Ge3Bi2Te6 (No. 160), (0001) biaxial strain, ε_∥ = +1%, ε_⊥ = 0 by r2SCAN+rVV10 => nearest-neighbor distance averaged over all atoms 2.950 Å, shortest Te–X distance (X in the first shell) 2.828 Å, distance from tellurium to the furthest atom in its first coordination sphere 3.306 Å
NaBaP6 (No. 8), strained +2.25% in shear between [001] and [010] by r²SCAN => nearest-neighbor distance averaged over all atoms 2.403 Å, shortest Ba–X distance (X in the first shell) 3.163 Å, distance from barium to the furthest atom in its first coordination sphere 4.166 Å